NH3 adsorbed on bare Al(111), coverage 0.91 per nm², intact
functional: vdW-DF2
length of the shortest adsorbate-to-surface N-Al bond: 2.18 Å